Calculations on a (001) thin film of CsAgCl2 (roughly 11 Å in thickness, outermost Ag sites occupied by Au) with HSE06@PBE yield a VBM depth below vacuum of 5.94 eV.

With GGA-PBEsol, we obtain for a (010) slab of BaPdCl4 (Pbcn) (12.4 Å thick film) a VBM depth below vacuum of 5.64 eV.

With HSE12, we obtain for the (010) surface of In3Al2P4As (Imm2) (8.1 Å film) a VBM depth below vacuum of 5.78 eV.

Calculations on an atomically thin sheet of SbS2 (C2/m) (2L) with r2SCAN+rVV10 (remark: doubtful) yield a VBM depth below vacuum of 5.35 eV.